Computed values

monoclinic Pb₃Sn₂SeTe₄ (No. 8), point defect P(Te) (site 2 of 4), 1 in 12
functional: MACE-MPA-0 (machine-learned potential)
ΔE_sub: 1.34 eV

X1-La₂SiO₅, point defect B(Si), 1 in 4
functional: vdW-DF-C09
remark: doubtful: it includes the strain energy of another functional's geometry
ΔE_sub: 3.24 eV

Li3H3N2 (Pm), O substituting for N (4-fold site), 1 in 8
functional: r2SCAN
ΔE_sub: -0.01 eV

tetragonal ordered Ta₁.₅Nb₀.₅VC₃ (No. 99), point defect Hf(V) (site 1 of 2), 1 in 8
functional: r²SCAN+SOC
remark: doubtful: it includes the strain energy of another functional's geometry
ΔE_sub: -1.27 eV